WSTe, two-dimensional structure by HSE06@PBE → computed bandgap 1.85 eV
LiMgBi in P4/nmm by r2SCAN+rVV10 (remark: doubtful: it includes the strain energy of another functional's geometry) → formation energy from the elements -0.45 eV/atom